Calculated properties

Within DFT-HSE06, the Nb-Cu-Sn compound NbCuSn (space group P6_3/mmc) (remark: without LO-TO splitting) is found to have a highest zone-center phonon of 211 cm-1.